When Ag substituting for Hg in CdHgZnS3 (P21) (1 in 6) is calculated with r2SCAN, the ΔE_sub is 1.01 eV.
We ran HSE06 on a neutral B vacancy (site 3 of 3) in URuB4 (Cmmm) (24-atom cell, from the pure elements) (remark: doubtful: it includes the strain energy of another functional's geometry) and found that its formation energy is 1.78 eV.
We ran OFR2 on a neutral Hf vacancy (7-fold site) in hexagonal Hf-Sn compound Hf5Sn4 (P63/mcm) (36-atom cell) and found that its DOS near E_F (about ±0.4 eV) is 0.606 states/eV per atom.
When an In dopant on a Mg site (2-fold site) in orthorhombic Ba-Mg-Au compound BaMg5Au2 (Immm) (1 in 20) is calculated with optPBE-vdW, the DOS near E_F (about ±0.4 eV) is 0.553 states/eV per atom.